bare W(110), reaction HfCl4 → HfCl3* + Cl* at a full inhibitor layer of acetylacetone (enol) (bound by Hacac → C5H7O2* + ½ H2; 2.7 per nm²), less one molecule per cell,, 1.48 nm² cell by r2SCAN+rVV10 => reacting Hf···Cl separation at the transition state 2.99 angstrom, reacting Hf···W separation at the transition state 2.97 angstrom, reacting Cl···W separation at the transition state 2.51 angstrom